Computed values

crystal & case & method & remark & E_f^eff at 300 °C (relative to stoichiometric bulk) [eV] \\
\hline
Si vacancy at the Pd-terminated Pd₂Si(112̄0) surface (Fe₂P structure) & ideal cut, lowest-energy termination & RPBE & not checked against measurements; its lowest form is Pd vacancy plus Pd on Si's site; this ideal face wouldn't be stable in equilibrium; the crystal distorts easily, so it may depend on the cell & 0.82 \\
Si vacancy on the Si termination of C40-phase NbSi₂(101̄1) & top atoms shifted to the lowest form found in the cut's own cell & RPBE & not checked against measurements; its lowest form is 2 × Si vacancy plus Si adatom; this form of the face wouldn't be stable in equilibrium & 0.31 \\